When GaTlMg2Li2O6 [C2] is calculated with DFT-PBEsol, the harmonic mean of the directional hole effective masses is 1.040 m0, the G_VRH is 76.54 GPa, the modulus of elasticity (Hill average) is 191.8 GPa, the νH is 0.253 and the aggregate compressional wave velocity VP is 6.198 km/s.
When Pt3ScLu2Li3Si3 [Imm2] is calculated with DFT-HSE06 (remark: doubtful), the harmonic mean of the directional hole effective masses is 0.253 m0.